DFT results

Zr<sub>2</sub>CN (P4/mmm, No. 123); r²SCAN (remark: doubtful: it includes the strain energy of another functional's geometry); formation energy referenced to the Fm-3m phases of ZrN and ZrC: -55.64 meV atom⁻¹
Zr<sub>4</sub>CN<sub>3</sub> (Pm-3m, No. 221); SevenNet-0 (machine-learned potential); formation energy referenced to the Fm-3m phases of ZrN and ZrC: -38.67 meV atom⁻¹
Zr<sub>4</sub>C<sub>3</sub>N (Pm-3m, No. 221); SevenNet-0 (machine-learned potential); formation energy referenced to the Fm-3m phases of ZrN and ZrC: -39.53 meV atom⁻¹